When 3R-MoS<sub>2</sub> (+3% [1-100]/[0001] shear strain) is calculated with HSE06+D3 (remark: doubtful), the CBM effective mass is 0.60 m_0. Experiment gives MoS2 (P63/mmc) an electron mass of 0.85 m_e (approximate, electron-doped surface layer, density of order 1e13 cm-2, ARPES). We ran mBEEF on Cd3Be2Se5 [Imm2] (remark: doubtful: it includes the strain energy of another functional's geometry) and found that its E<sub>f</sub> is -0.71 eV/atom. We ran HSEsol on Al<sub>3</sub>Co<sub>2</sub>Mn [P4/mmm] and found that its net magnetization is 0.93 μB/atom. We ran DFT-PBEsol on InTiBr<sub>6</sub> [R-3] and found that its density of electronic states g(E) within roughly 0.2 eV on either side of the Fermi level is 0.338 states/eV per atom, its Hill shear modulus is 16.26 GPa, its E<sub>Hill</sub> is 39.65 GPa, its C11 is 40.53 GPa, its C12 is 8.28 GPa and its C13 is 16.99 GPa. When CGe<sub>13</sub>Si<sub>2</sub> [P3m1] is calculated with PET-OMAD-S (machine-learned potential) (remark: without LO-TO splitting), the highest optical phonon frequency at Γ is 606 cm⁻¹. When AlCr<sub>2</sub>ScO<sub>6</sub> [R3] is calculated with DFT-r2SCAN, the volume is 9.9 Å³ per atom. When HfCo2Ni2Ga3 [P-4m2] is calculated with DFT-PBEsol, the density of electronic states g(E) within roughly 0.2 eV on either side of the Fermi level is 0.781 states/eV per atom. When Na<sub>3</sub>TeF [Pm-3m] (biaxial ε<sub>∥</sub> = +0.5%, (001) plane) is calculated with revTPSS, the computed direct band gap is 2.721 eV. When Ga<sub>5</sub>CuRu<sub>4</sub> [P4/mmm] is calculated with DFT-r2SCAN, the E<sub>f</sub> is -0.29 eV/atom. We ran DFT-r2SCAN on AlInO<sub>3</sub> [Pm-3m] and found that its crystallographic density D<sub>x</sub> is 6.394 g/cm³, its mean nearest-neighbour (NN) spacing is 1.985 Å, its cell length a is 3.667 Å and its mean O-site bond distance (CN = 2) is 1.833 Å. When AlCo<sub>5</sub> [P-62m] is calculated with DFT-PBEsol, the density of electronic states g(E) within roughly 0.2 eV on either side of the Fermi level is 1.277 states/eV per atom, the near-E<sub>F</sub> spin polarization is -63.32 %, the largest atomic spin magnetic moment is 1.383 Bohr magnetons, the magnetocrystalline anisotropy energy E<sub>MCA</sub> (positive favors an easy axis) is 0.002 meV per atom, the magnetocrystalline anisotropy energy density (positive for an easy axis) is 0.035 MJ/m³ and the atomic orbital magnetic moment (most magnetic element) is 0.067 Bohr magnetons. When HgZnO2 [R-3m] is calculated with DFT-r2SCAN, the CBM effective mass is 0.35 m_0. We ran DFT-HSE06 on zinc-blende MgSe [F-43m] (+3% biaxial strain in the (001) plane, other dimensions held) and found that its computed direct band gap is 3.309 eV, its median optical transition energy is 7.116 eV, its strain energy E<sub>s</sub> is 14.46 meV per atom and its average in-plane normal stress (+ tensile, − compressive) is 2.832 GPa. Experimentally, unstrained MgSe (zinc blende, F-43m) has a band gap of 4.05 eV (300 K). When FeCo2Ge [P4/mmm] (+1.6% biaxial strain in the (001) plane) is calculated with vdW-DF, the net magnetization is 1.33 μB/atom. When unstrained FeCo2Ge (L2_1, Fm-3m) is measured, the saturation moment per atom is 1.43 μB. When Ti<sub>2</sub>YLiO<sub>6</sub> [R3] (uniaxial strain ∥ [11-20]: +1%, transverse dimensions constant) is calculated with HSE06+BSE, the E<sub>B</sub> of the lowest-lying direct exciton is 0.681 eV, the lowest bright exciton energy is 4.252 eV and the index of refraction n at a wavelength of 589 nm accounting for electron-hole attraction is 2.407. When COSe [R3m] (biaxial ε<sub>∥</sub> = +3%, (10-10) plane) is calculated with HSE06+D3, the frequency of the lowest Γ-point optical mode (negative values denote imaginary frequencies) is 67.27 cm⁻¹. When Zr<sub>3</sub>HfLi<sub>2</sub>N<sub>6</sub> [Cm] (at 2 GPa) is calculated with PET-OMat-S (machine-learned potential), the volume is 11.7 Å³ per atom. When Al<sub>2</sub>Co<sub>4</sub>MnCr [P4/mmm] is calculated with DFT-PBEsol, the frequency of the lowest Γ-point optical mode (negative values denote imaginary frequencies) is 150.3 cm⁻¹. When BiAgRb<sub>2</sub>Br<sub>6</sub> [Fm-3m] (uniaxial strain ε = -1% along [111]) is calculated with DFT-PBEsol, the computed band gap is 1.03 eV. We ran DFT-HSE06 on Al<sub>2</sub>Ga<sub>3</sub>InAs<sub>2</sub>Sb<sub>4</sub> [P1] (P1 site ordering, fraction of unlike pairs = 50%) and found that its cell length a is 7.423 Å, its lattice constant b is 7.411 Å, its cell length c is 7.425 Å, its crystallographic density D<sub>x</sub> is 5.050 g/cm³ and its mean nearest-neighbour (NN) spacing is 2.545 Å. When Y<sub>2</sub>SiSe [R-3m] is calculated with DFT-HSE06, the C33 is 122.0 GPa, the C44 is 58.35 GPa, the Voigt-Reuss-Hill Poisson ratio ν<sub>VRH</sub> is 0.227, the polycrystalline longitudinal sound velocity is 5.213 km/s, the speed of sound (shear waves, polycrystal) is 3.099 km/s and the θ<sub>D</sub> from elastic constants is 350.6 K. When Sc2MnMoO6 [R3] is calculated with DFT-HSE06 (remark: doubtful: the run may have ended in a false, metastable or unconverged electronic or spin state), the largest atomic spin magnetic moment is 4.493 Bohr magnetons. We ran AM05 on AlLu<sub>4</sub>Mg<sub>3</sub> [P4/mmm] (+2.4% (001) biaxial strain, out-of-plane dimension fixed) and found that its density of electronic states g(E) within roughly 0.2 eV on either side of the Fermi level is 0.843 states/eV per atom. We ran PET-MAD-S 1.6 (machine-learned potential) on cubic CsPbBr3 [Pm-3m] (-0.5% uniaxial strain along [110]) and found that its strain energy E<sub>s</sub> is 0.049 meV per atom and its applied uniaxial stress (σ > 0 for tension) is -0.078 GPa.